Simulation summary

optB88-vdW gives In2Te(010) surface [C2/m, No. 12] (film thickness 10.9 Å) (remark: doubtful: it includes the strain energy of another functional's geometry) a surface energy per unit area of 0.36 J/m^2.
DFT-HSE06 gives Y4RuPt3(110) surface [P4/mmm, No. 123] (film thickness 4.8 Å) a computed energy gap of 0.00 eV.
r2SCAN+D3(BJ) gives a sheet of Pd2GeO6 [C2/m] (2 layers) a mean nearest-neighbour distance of 1.951 Å, a vertical distance between the top and bottom atoms of 6.397 Å and an average interlayer spacing of 4.420 Å.
MACE-MPA-0 (machine-learned potential) gives Mg3Y3Au2Ag [P-62m, No. 189] a Hill shear modulus of 23.42 GPa, a Hill-averaged Young's modulus of 62.55 GPa, an elastic constant C11 of 93.65 GPa, an elastic constant C12 of 41.03 GPa, an elastic constant C13 of 57.35 GPa and an elastic constant C33 of 71.46 GPa.